Simulation summary

Ca3Al2O6 (I4/mmm) by WC (remark: doubtful: it includes the strain energy of another functional's geometry) → energy of formation -3.14 eV/atom; vs lab value: Ca3Al2O6 (Pa-3): formation enthalpy = -3587.8 kJ/mol (298.15 K)
Cu-Sn compound Cu3Sn (P6_3/mmc) by r2SCAN+SOC (remark: doubtful: it includes the strain energy of another functional's geometry) → energy of formation 0.03 eV/atom; vs lab value: Cu3Sn (phase not stated): formation enthalpy = -8 kcal/mol
barium calcium bismuth oxide Ba2CaBiO6 (R-3) by DFT (PBEsol) → energy of formation -2.12 eV/atom
ZnSnPBi (Cc) by rev-vdW-DF2 (remark: doubtful: it includes the strain energy of another functional's geometry) → energy of formation -0.03 eV/atom